Calculated properties

At the DFT (r2SCAN) level, ZnMoN2 (P6_3mc, No. 186) shows an adhesion work on the Cu(111) surface (r2SCAN meta-GGA) of 1.66 J m-2, a γ_int with Cu(111) (r2SCAN) of 2.46 J m-2 and a ratio of work of adhesion to work of cohesion for the interface with Cu(111) (DFT-r2SCAN) of 0.53.

According to DFT (r2SCAN), Sc8ZrN6 (R-3, No. 148) has an adhesion work on the Cu(111) surface (r2SCAN meta-GGA) of 3.34 J m-2, a γ_int with Cu(111) (r2SCAN) of -0.20 J m-2 and a ratio of work of adhesion to work of cohesion for the interface with Cu(111) (DFT-r2SCAN) of 1.07.